DFT results

With r2SCAN-L, we obtain for a neutral Pd vacancy (next to 4 Nb and 8 Pd) in Nb4Pd5 in I4/mmm (27-atom cell) a N(E) within ~0.4 eV of EF of 0.849 states/eV per atom. Calculations on monoclinic Ti3WO8 in P2, No. 3 with CHGNet 0.3.0 (machine-learned potential) yield a highest Γ-point phonon frequency of the simulation cell of 642.2 cm-1. Calculations on monoclinic Ba2VSe3S in P21, No. 4 with PET-OMat-S (machine-learned potential) yield a bulk modulus K of 26 GPa. Calculations on the (010) surface of TaNb2Mo3 in Amm2 (6.4 Å film) with HSEsol yield a calculated band gap Eg of 0.0 eV. With HISS, we obtain for monoclinic Al27Cu2Ni16 in C2/m, No. 12 (dopants close together) (remark: doubtful: it includes the strain energy of another functional's geometry) an E_int of the pair (< 0 for attraction) of 0.033 eV. Calculations on a neutral La vacancy in CaLa2Pt2 in P4/mbm (30-atom cell) with HISS yield a N(E) within ~0.4 eV of EF of 0.572 states/eV per atom. Calculations on a film, in (0001) orientation, of Ru2IrO6 (≈8-Å-thick layer, film plane {111} in the underlying cubic frame, outermost O exchanged for Se) with rMS-RPBEl yield a WF of 5.0 eV. With TPSS, we obtain for cubic Hf4BN3 in Pm-3m, No. 221 a N(E) within ~0.4 eV of EF of 0.273 states/eV per atom. Calculations on SnSi2Ge3C2 in Pmm2 with DFT-LDA (remark: doubtful: it includes the strain energy of another functional's geometry) yield a formation energy per atom of 0.5 eV per atom. With HSE06 hybrid DFT, we obtain for a (010) slab of monoclinic Ni3Cu7 in C2/m, No. 12 (5.3-Å-thick slab) a WF of 4.6 eV. With HSE06 hybrid DFT, we obtain for a (110) slab of tetragonal CoPtCuAl5 in P4mm, No. 99 (10.0-Å-thick slab) (remark: doubtful) a WF of 4.7 eV. With r2SCAN meta-GGA, we obtain for an As(Ga)[0] center (site 1 of 4) in orthorhombic Ga7As6Sb in Imm2, No. 44 (28 atoms/cell) an average nearest-neighbor outward relaxation at the defect site of 0.140 Å and a largest host-atom relaxation distance of 0.165 Å.